First-principles data

Crystal	Symmetry	Method	Result
tetragonal LaPtZnAl$_2$	P4/nmm, #129	r2SCAN meta-GGA	interband imaginary permittivity ε″ at 3 eV 9.9; interband imaginary permittivity ε″ at 5 eV 8.7
tetragonal YZr$_2$Ni	P4mm, #99	r2SCAN meta-GGA	interband imaginary permittivity ε″ at 0.5 eV 57; interband imaginary permittivity ε″ at 0.75 eV 47; interband imaginary permittivity ε″ at 1 eV 50; interband imaginary permittivity ε″ at 1.25 eV 46; interband imaginary permittivity ε″ at 1.5 eV 33; interband imaginary permittivity ε″ at 2 eV 20
Mg5Pt2	Ibam	r2SCAN meta-GGA	interband imaginary permittivity ε″ at 3 eV 7.3; interband imaginary permittivity ε″ at 5 eV 3.3
CaCu4Sn2	I4/mcm	r2SCAN meta-GGA	interband imaginary permittivity ε″ at 3 eV 15; interband imaginary permittivity ε″ at 5 eV 6.3
Sr2Cu2O5	Pbam	r2SCAN meta-GGA	interband imaginary permittivity ε″ at 0.5 eV 19; interband imaginary permittivity ε″ at 0.75 eV 17; interband imaginary permittivity ε″ at 1 eV 19; interband imaginary permittivity ε″ at 1.25 eV 19; interband imaginary permittivity ε″ at 1.5 eV 14; interband imaginary permittivity ε″ at 2 eV 11
orthorhombic CaPdSn$_2$	Cmcm, #63	r2SCAN meta-GGA	interband imaginary permittivity ε″ at 0.5 eV 40; interband imaginary permittivity ε″ at 0.75 eV 28; interband imaginary permittivity ε″ at 1 eV 15; interband imaginary permittivity ε″ at 1.25 eV 16; interband imaginary permittivity ε″ at 1.5 eV 16; interband imaginary permittivity ε″ at 2 eV 17
Sc2RuAg2	I4/mmm	r2SCAN meta-GGA	interband imaginary permittivity ε″ at 0.5 eV 57; interband imaginary permittivity ε″ at 0.75 eV 35; interband imaginary permittivity ε″ at 1 eV 33; interband imaginary permittivity ε″ at 1.25 eV 28; interband imaginary permittivity ε″ at 1.5 eV 21; interband imaginary permittivity ε″ at 2 eV 15
RbPdSe	C2/m	r²SCAN+rVV10	interband imaginary permittivity ε″ at 0.5 eV 0.62; interband imaginary permittivity ε″ at 0.75 eV 0.69; interband imaginary permittivity ε″ at 1 eV 2.5; interband imaginary permittivity ε″ at 1.25 eV 1.4; interband imaginary permittivity ε″ at 1.5 eV 0.75; interband imaginary permittivity ε″ at 2 eV 2.0
monoclinic La$_4$AuPTe$_2$	P2/m, #10	r²SCAN+rVV10	interband imaginary permittivity ε″ at 3 eV 5.9; interband imaginary permittivity ε″ at 5 eV 8.3
monoclinic Zn$_4$Ga$_5$Al$_2$	C2/m, #12	r2SCAN meta-GGA	interband imaginary permittivity ε″ at 3 eV 11; interband imaginary permittivity ε″ at 5 eV 2.0
orthorhombic MoRh$_6$Zn$_5$	Cmmm, #65	r2SCAN meta-GGA	interband imaginary permittivity ε″ at 3 eV 20; interband imaginary permittivity ε″ at 5 eV 7.1
NbZn7	Fm-3m	r2SCAN meta-GGA	interband imaginary permittivity ε″ at 3 eV 30; interband imaginary permittivity ε″ at 5 eV 6.8